| Crystal | Space group | Case | Functional | Remark | Adsorption energy of H by HSE06+D4 [eV] | Adsorption energy of OH by HSE06+D4 [eV] | Adsorption energy of H less that of OH by HSE06+D4 [eV] |
|---|---|---|---|---|---|---|---|
| Zr3TiAs4 | Pm-3m | (100) surface | the study of adsorption in HSE06+D4 (starting from r²SCAN's structures) | on one of two sides that nearly tie | 0.18 | -1.134 | 1.31 |